DFT results

Ti substituting for Hf in MgHfB4 in Pmmm (12.5% Ti) was studied in r2SCAN, where its lattice constant a equals 3.111 Å, its lattice constant b equals 3.459 Å, its lattice constant c equals 5.359 Å, its mean distance from the doped site to its 12 nearest neighbours equals 2.469 Å and its change in volume per atom equals -0.866 %.
rhombohedral aluminum carbide in R-3m was studied in HSE06, where its calculated smallest direct gap equals 2.939 eV.